Simulation summary

DFT-r2SCAN predicts that Y3PdZn8 in R3m, rhombohedral has an electrons per atom (filled shells, Y 4d) of 2.7, a band centre from the Fermi level (filled shells, Y 4d) of -2.08 eV, an electrons per atom (filled shells, Pd 4d) of 9.4, a band centre from the Fermi level (filled shells, Pd 4d) of -2.99 eV, an electrons per atom (filled shells, Zn 3d) of 10 and a band centre from the Fermi level (filled shells, Zn 3d) of -7.53 eV.

DFT-r2SCAN predicts that CoRh3 in P-6m2 has a colour CIELAB (L*) of 89, a colour CIELAB (a*) of 1, a colour CIELAB (b*) of 1 and a colour CIELAB (C*) of 2.

r2SCAN+U gives Ba2CrNpO6 in Fm-3m, cubic a site moments (Cr) of 2.45 μB and a site moments (Np) of -1.78 μB.

DFT-r2SCAN gives CsSr2IO6 in R3, rhombohedral a nearest neighbours (I–O) of 1.89 Å, a nearest neighbours (Sr–O) of 2.41 Å and a nearest neighbours (Cs–O) of 2.80 Å.

DFT-r2SCAN gives AcScPd2Ga2 in P-3m1, trigonal a volume of 21 Å³/atom.

DFT-HSE06 gives K3Zn2PtO6 in C2/m, monoclinic a calculated band gap of 0.0 eV.

DFT-r2SCAN gives the 119Sn Mössbauer effect in Ba3Al2Sn4 in C2/m, monoclinic a mean isomer shift against CaSnO3 or SnO2 of 1.99 mm/s.

DFT-r2SCAN predicts that Sc4Zn2GaAl in R-3m, rhombohedral has a shear modulus of 52.1 GPa, a Young's modulus of 129 GPa, a Poisson ratio of 0.24, a density of 4.52 g/cm³, a hydrostatic bulk modulus of 83.5 GPa and a universal anisotropy index of 2.0.